Within PBEsol on rescaled r2SCAN geometries, a free-standing 0.68 nm thick (110) film of iridium (Ir) (Fm-3m) (5 atomic layers, with 9.5 N atoms/nm² adsorbed in an ordered layer on the top face, 300 K, current along [1-10]) (remark: not checked against measurements; for the clean film: functionals differ widely on its moments) is found to have a ballistic conductance relative to the clean film along the same crystal direction of 0.732.
Within r2SCAN meta-GGA, Al0.75Sc0.25N (wurtzite), In content 8.33% of cation sites (stress-free, one quasi-random Al32Sc12In4N48 cell) is found to have a longitudinal bulk acoustic wave velocity along the c axis, open circuit of 8.77 km/s.
an O vacancy in amorphous In-Ga-Zn oxide (In:Ga:Zn = 2:1:3) (mean over samples) was studied in DD-PBE0 + transition-state theory with r2SCAN prefactors (remark: a learned potential made the glass; not checked against measurements), where its base-10 logarithm of the defect diffusivity in cm²/s at 100 °C in the +2 charge state equals -20.2, its base-10 logarithm of the defect diffusivity in cm²/s at 200 °C in the +2 charge state equals -16.2, its base-10 logarithm of the defect diffusivity in cm²/s at 300 °C in the +2 charge state equals -13.6 and its base-10 logarithm of the defect diffusivity in cm²/s at 400 °C in the +2 charge state equals -11.8.
A (101)-oriented surface of diplatinum silicide (Pt2Si) (I4/mmm) (outer planes as cut: Si/Pt/Pt/Si at depths of 0.0/0.8/2.5/3.3 Å, axes: 4.0 × 4.0 × 6.0 Å) was studied in r2SCAN+rVV10//rev-vdW-DF2 (remark: not checked against measurements), where its workfunction equals 4.88 eV. When Pt2Si (I4/mmm) is measured, the work function is 5.6 eV.
Within r2SCAN on HSE06 geometries, C at the Al position in 2H-aluminum nitride (charge -2, spin 1/2, about Cs symmetry, nucleus: Al with 4 N at 1.86 to 1.90 Å, 2.95 Å from the atom with the most spin, mean of 2 alike) (remark: this charge is never the stable one) is found to have a ²⁷Al nuclear quadrupole coupling constant (NQCC) of -2.20 MHz and a ∫(ρ↑ − ρ↓) dV over the atom's Voronoi cell of 0.011 electrons.
CsCl-type OsAl(110) with one N adatom per surface cell (102 Å² surface cell) was studied in r2SCAN + Boltzmann transport (remark: this method missed its lab check on pure metals; the bare face reconstructs in this cell), where its 1 - p (0 for a specular surface) equals 0.698, its resistivity increase due to surface scattering times film thickness, per surface, for thick films, averaged over the direction of current flow equals 7.64 μΩ cm nm, its surface-scattering contribution to the resistivity–thickness product per surface, thick-film limit, current along [001] equals 3.90 μΩ cm nm, its surface-scattering contribution to the resistivity–thickness product per surface, thick-film limit, current along [1-10] equals 11.38 μΩ cm nm, its non-specular (diffuse) scattering cross section per defect equals 12.2 Å² and its increase in ρt over the clean surface, normalized to 1 defect per nm² equals 1.33 μΩ cm nm.
Within HSE06 on r2SCAN geometries, a Ga atom (bonded to 5 O at 1.80 to 1.99 Å) in amorphous In-Ga-Zn-O (In:Ga:Zn = 3:1:2) (defect-free, quenched sample 6) (remark: such values missed their lab check; a learned potential made the glass) is found to have a gallium-71 quadrupolar coupling C_Q of -6.9 MHz.
Within scalar-relativistic LDA, a pair of neutral Nb and I atoms in vacuum (lowest electronic state found, relative to the separate atoms) (remark: not checked against measurements) is found to have an interatomic potential at 2.4 Å of -3.818 eV.
the dissociation of adsorbed CCCCC to adsorbed CCCC and C on the Si termination of IrSi(011) (cell with b < a < c) was studied in harmonic transition-state theory on r2SCAN+rVV10//rev-vdW-DF2 (remark: the same calculation in rev-vdW-DF2 missed its lab check on barriers), where its log10 of the forward rate constant in s⁻¹ at 200 °C equals -5.3, its log10 of the forward rate constant in s⁻¹ at 300 °C equals -2.0, its log10 of the forward rate constant in s⁻¹ at 400 °C equals 0.3 and its log10(k_rev/s⁻¹) at 300 °C, per site at unit coverages equals 5.0.
Within r2SCAN with HSE06 band edges, La on Si's site in 3C-SiC (F-43m) (remark: a lower state may be missing; a further charge may be stable; this method missed its lab check) is found to have a maximum stable charge state of 1 e.
the pre-reaction adduct HF·Si(O)(OSiH3)2 that goes on to form SiF(OH)(OSiH3)2 in the gas phase (singlet; second reactant: a molecular model of a silanone, which is an Si=O; surface modeled: silica) was studied in ωB97X-D3(BJ), where its r(H–F) of the scissile bond equals 0.97 Å, its Mayer bond order of the reaction's scissile H–F bond equals 0.84, its separation of the hydrogen and oxygen atoms between which the reaction forms a bond equals 1.56 Å, its Mayer bond order of the H–O bond formed in the reaction equals 0.15, its separation of the silicon and fluorine atoms between which the reaction forms a bond equals 3.19 Å and its Mayer bond order of the Si–F bond formed in the reaction equals 0.04.
Within r2SCAN+rVV10, the reaction Si-C + NH3 → Si-NH2 + H-C of one molecule with one Si-C bond in SiBCN glass (H atomic fraction 8%, model stoichiometry Si28B24N54C8H10) (at one 1.81 Å bond picked as typical, with the attacked Si bonded to 2 N and 2 C, and the leaving C to 2 B and 2 Si at angles of 81°, 104° and 132° to the bond) (remark: this method missed its lab check on reaction energies; the glass is a bond-switching model; other bonds change too; this glass's gap and easiest reactions may be those of defects; the attacked bond doesn't fully break) is found to have a ΔG_r (T = 25 °C, p_i = 1 bar for every gas) of 3.44 eV, a ΔG_r (T = 400 °C, p_i = 1 bar for every gas) of 4.06 eV and a ΔG_r (T = 900 °C, p_i = 1 bar for every gas) of 4.85 eV.
splitting of an adsorbed CH species into atomic C and atomic H, both adsorbed on Mo(321) was studied in rev-vdW-DF2, where its d(C–H) at the transition state for the bond being cleaved equals 1.55 Å, its abs(ν_imag) at the TS, rigid slab equals 1167 1/cm, its Bader charge on the adsorbate in the transition state (net) equals -1.24 e and its ΔE_ZPE‡ for the forward reaction equals -0.12 eV.
Within PBEsol on r2SCAN+rVV10 geometries, the perovskite modification of CaSnO3 (stress-free, space group Pnma, pseudocubic axes a ≤ b ≤ c) (remark: this method missed its lab check) is found to have an electronic dielectric constant along a of 4.32, an optical dielectric constant along the b axis of 4.36 and an ε_∞ along c of 4.36.
A free-standing 1.24 nm thick (111) film of Cu (Fm-3m) (6 atomic layers, with 9 N atoms/nm² adsorbed in an ordered layer on the top face, 300 K, current along [1-21]) was studied in r2SCAN meta-GGA (remark: not checked against measurements; the adsorbed layer is unstable against desorbing as molecules), where its ballistic-limit G/W equals 13.9 G₀/nm, its ballistic conductance normalised to cross-sectional area equals 0.872 ×10¹⁵ S/m², its ballistic conductance per unit area relative to bulk equals 0.773, its conductivity normalised by its bulk value at the same constant τ equals 0.486 and its ballistic conductance relative to the clean film along the same crystal direction equals 0.773.
a stack of Al2O3 on As-terminated In0.5Ga0.5As(001) (interface 2, the lower As-terminated (001) face of In0.5Ga0.5As against Al2O3) was studied in r2SCAN meta-GGA (remark: one small model of the interface; the alloy is an ordered stand-in; the same calculation in HSE06 missed its lab check), where its energy by which the VBM of amorphous Al2O3 lies below the VBM of In0.5Ga0.5As equals 2.95 eV and its E_CBM(a-Al2O3) − E_CBM(In0.5Ga0.5As) equals 1.23 eV.
titanium silicon carbide MAX phase (r2SCAN structure) was studied in r2SCAN + Boltzmann transport with a constant mean free path (remark: this method missed its lab check), where its apparent carrier concentration from the magnitude of the mean Hall coefficient at 295 K equals 4.39 ×10²² cm⁻³ and its Hall mobility per nanometre of carrier mean free path (T = 295 K) equals 0.946 cm²/Vs.
Within CCSD(T)//ωB97X-D3(BJ), the gas-phase dissociative electron attachment e⁻ + 1,4-C6H4F2 → C6H3F2⁻ (SMILES Fc1[c]cc(F)cc1) + H (parent molecule: 1,4-difluorobenzene) (remark: not checked against measurements) is found to have a minimum energy thermochemically required for the reaction at 0 K of 2.90 eV.
A surface O atom (bonded to H and Si, and to In of the adsorbate; donating an H bond to O; level with the adsorbate-free surface's top heavy atom) beside intact adsorbed InEt3 on SiO2(101) (α-cristobalite, single SiOH: 4.9 nm⁻²) (coverage 0.61 per nm²) was studied in PBEsol ΔSCF on r2SCAN+rVV10 geometries (remark: its lab check passed, but had no case like this), where its BE(O 1s) relative to E_vac of the surface prior to adsorption (single-line experimental calibration) equals 538.55 eV and its O 1s core-level shift with respect to the substrate line equals 0.61 eV.
The reaction 1/2 I2(g) → I(surface) on initially bare Al(110), after adsorbing 6.7 I per nm² (0.90 nm² cell) was studied in RPBE//r2SCAN+rVV10 (remark: r2SCAN+rVV10 missed its lab check), where its mean differential reaction energy over the range from zero to this coverage equals -1.04 eV and its mean ΔE_rxn from 4.4 nm⁻² up to this coverage equals -0.59 eV.
The jump of one solute Co atom into a neighboring Ru vacancy in Ru (P63/mmc) (2.7 Å jump with fractional vector 1, 1, 0) was studied in r2SCAN + a wind-force scattering model (remark: this method missed its lab check; rough, as its electronic state may switch along the path; the functionals differ widely; its sign is often wrong in transition metals), where its electromigration wind-force coefficient K, Z*_wind × ρ, with j parallel to the jump vector (negative = force in the direction of electron flow) equals 36 μΩ·cm.
hexagonal Mg2Ni (P6222) (r2SCAN structure) was studied in LAK + Boltzmann transport with a constant relaxation time (remark: the same calculation in r2SCAN missed its lab check on Hall coefficients for a constant mean free path; the mean Hall coefficient's sign depends on the scattering that is assumed), where its ordinary Hall effect (OHE) coefficient in a weak a-axis magnetic field at 295 K (negative for electrons) equals 1.98 ×10⁻¹⁰ m³/C, its 295 K low-field ordinary Hall coefficient (B along c, electrons negative, holes positive) equals 0.480 ×10⁻¹⁰ m³/C and its direction-averaged ordinary low-field Hall coefficient R_H at 295 K (negative for electrons) equals 1.48 ×10⁻¹⁰ m³/C.
Within r2SCAN meta-GGA, an O atom (bonded to 2 In, 1 Ga and 1 Zn at 1.88 to 2.32 Å) in amorphous InGaZnO4 generated with a cooling rate of 3 K/ps (defect-free, quenched sample 5) (remark: such values missed their lab check; a learned potential made the glass; the sign means little, as η is near 1) is found to have a C_Q(¹⁷O) of -3.53 MHz and an asymmetry η_Q of the quadrupole coupling tensor of 0.90.
Within scalar-relativistic Hartree-Fock, a neutral Cs atom interacting with a second neutral Cs atom in vacuum (lowest electronic state found, head-on collision, by centre-of-mass energy) (remark: not checked against measurements) is found to have a closest-approach distance at 1000 eV of 0.762 Å and a closest-approach distance at 3000 eV of 0.541 Å.
Within PBE0-D3(BJ)//ωB97X-D3(BJ), the gas-phase dissociative electron attachment e⁻ + RhH(CO)2 → Rh(CO)2⁻ + H (remark: not checked against measurements) is found to have a minimum energy thermochemically required for the reaction at 0 K of 0.77 eV.
A Ga atom (bonded to 4 O; 2.98 Å from the defect) at interstitial H (charge -1; as H on metal; nearest metals Zn at 1.7 Å, In at 1.9 Å, Zn at 2.5 Å, Ga at 3.0 Å and In at 3.1 Å) in amorphous In-Ga-Zn oxide (In:Ga:Zn = 3:1:1) was studied in LAK on r2SCAN geometries (remark: such values missed their lab check; a learned potential made the glass; usually not the lowest form at this charge), where its gallium-71 quadrupolar coupling C_Q equals 11.2 MHz.
Dissolved Si in dititanium nitride (Ti2N) (P42/mnm) (rich limits set by the pure elements or spontaneous vacancies, ignoring other compounds) was studied in r2SCAN meta-GGA (remark: this method missed its lab check), where its Ti-rich equilibrium activation enthalpy of diffusion via V_Ti, with its most stable site as the zero of energy equals 7.89 eV and its equilibrium activation energy Q for diffusion via Ti vacancies in the N-rich limit, measured from its lowest-energy site equals 3.39 eV.
C14 Laves phase Na2Ba (P63/mmc) (r2SCAN structure) was studied in r2SCAN with spin–orbit coupling + Boltzmann transport with a constant mean free path (remark: the same calculation in r2SCAN missed its lab check; a lower, magnetic state may exist), where its ordinary Hall effect (OHE) coefficient in a weak a-axis magnetic field at 295 K (negative for electrons) equals -11.9 ×10⁻¹⁰ m³/C, its 295 K low-field ordinary Hall coefficient (B along c, electrons negative, holes positive) equals -10.3 ×10⁻¹⁰ m³/C and its direction-averaged ordinary low-field Hall coefficient R_H at 295 K (negative for electrons) equals -11.4 ×10⁻¹⁰ m³/C.
ZnO (wurtzite), Mg content 33.3% of cation sites ((0001) film at -3% biaxial strain, one quasi-random Zn32Mg16O48 cell, uniform polarization reversal through the layered hexagonal structure) was studied in DFT-LDA (remark: not checked against measurements), where its energy of the polarization-reversed state with respect to the starting state, for a fixed dopant arrangement equals -0.1 meV per formula unit.
A Si-site vacancy complexed with H in an interstitial position in zinc-blende Si0.5Ge0.5 (an ordered alloy, charge -1, spin 1, about C3v symmetry, nucleus: Si with 4 Ge at 2.40 Å, 2.4 Å from the atom with the most spin, mean of 3 alike) was studied in HSE06 hybrid DFT (remark: the isotropic part lacks core polarization), where its ²⁹Si Fermi contact term equals -0.96 MHz and its anisotropic ²⁹Si hyperfine constant b (A∥ = a + 2b) equals -1.04 MHz.
Within rev-vdW-DF2, the reaction 5 TaCl5(g) + 25/4 N2H4(g) → Ta5N6(s) + 13/4 N2(g) + 25 HCl(g) (remark: this method missed its lab check, putting depositions too far uphill) is found to have an electronic energy change of the reaction, ΔE of 4.46 eV, a reaction free energy ΔG(T = 200 °C, p_i = 1 bar for each gas) of -8.63 eV, a reaction free energy ΔG(T = 300 °C, p_i = 1 bar for each gas) of -10.74 eV and a reaction free energy ΔG(T = 400 °C, p_i = 1 bar for each gas) of -12.88 eV.
Within DD-r2SCAN, Si at the N position in hexagonal gallium nitride (in its lowest form at each charge) (remark: not checked against measurements) is found to have a relaxation volume in charge state 0 of 17.2 Å3, a dE_f/dε for biaxial strain in the (001) plane, tension positive, q = 0 of -282 meV/%, a strain sensitivity of the defect formation energy under [100] uniaxial tensile stress, signed minimum over orientations (q = 0) of -139 meV/% and a highest slope of formation energy vs. tensile strain among defect orientations, uniaxial stress along [100], charge 0 of -73 meV/%.